Simulation summary

LDA on r2SCAN+rVV10 geometries gives a free-standing (211) film of 5 cation layers cut from antipolar orthorhombic (Pbca) Hf0.5Zr0.5O2 (indexed on a 10.0 × 5.2 × 5.1 Å cell, Hf and Zr in alternate planes, with 3 HF taken up on each face per 90 Å² cell) (remark: not checked against measurements; sensitive to the arrangement of H) a magnitude of the difference between its faces' vacuum levels of 0.66 eV.